Computed values

BiCd3I3 (R3m, no. 160) by HSE06 → calculated band gap 1.91 eV
CaCoRh2Si2 (Cmmm, no. 65) by r²SCAN → crystallographic density Dx 6.59 g/cm3, cohesive energy per atom 5.28 eV/atom, total density of states (TDOS) at EF 0.41 per eV per atom
Cs2ThBr6 (Fm-3m, no. 225), compare: mixture by PBEsol → PBEsol equilibrium volume 38.32 Å3/atom, formation energy calculated with the PBEsol functional -1.823 eV/atom
Pd2HfIn (Fm-3m, no. 225) by r²SCAN → compression modulus 160 GPa
K2CrBr4F (P4/mmm, no. 123) by r2SCAN+U → formation energy -1.84 eV/atom
RbAgO2 (Pmmm, no. 47) by r²SCAN → formation energy -0.74 eV/atom
Pb2FeVO6 (P4/mmm, no. 123) by r2SCAN+U → atomic volume 12.2 Å3/atom
Co2TeSe3 (P21, no. 4) by r²SCAN → atomic volume 18.2 Å3/atom
alpha-Rh2O3 by DD-r2SCANH with spin-orbit coupling → calculated band gap 1.68 eV; vs expt.: band gap = 1.4 eV (I)
Ti6Be16Si7 (P-6, no. 174) by a learned potential, which relaxed it where DFT didn't → MLFF-relaxed volume 11.17 Å3/atom, ΔEf (MLIP-only relaxation) -0.245 eV/atom, ML-predicted energy above hull at the ML-relaxed geometry 89 meV atom⁻¹
YAuSb2 (P4/nmm, no. 129) by r²SCAN → calculated band gap 0.00 eV
Mn2FeTaO6 (R-3) by r²SCAN → highest magnetic moment on any atom 4.09 Bohr magnetons, saturation magnetisation μ_0M_s 0.00 T, FM stabilisation energy against the most favourable competing order -210 meV per magnetic atom
MgPd5Bi (P4/mmm, no. 123) by r²SCAN → crystallographic density Dx 10.41 g/cm3, decomposition energy ΔEd (compound minus competing phases) -3 meV atom⁻¹, cohesive energy per atom 3.89 eV/atom, total density of states (TDOS) at EF 0.35 per eV per atom
InSeI (R3m, no. 160) by r2SCAN+rVV10 → calculated difference between the minimum direct gap and the fundamental band gap of the freestanding monolayer 0.00 eV, monolayer ionization potential 5.49 eV, vacuum level offset ΔE_vac between the two sides of an isolated layer 0.54 eV, calculated band gap increase from bulk to freestanding monolayer 0.29 eV, total magnetic moment per area of an isolated single layer 0 μB per nm²
Co2ReSn (Fm-3m, no. 225) by r²SCAN → highest magnetic moment on any atom 1.69 Bohr magnetons, saturation magnetisation μ_0M_s 1.03 T, Fermi-level spin polarization magnitude 87 %, FM stabilisation energy against the most favourable competing order 141 meV per magnetic atom
TlLuSn2S4 (Cmmm, no. 65) by r2SCAN+rVV10 → compression modulus 59 GPa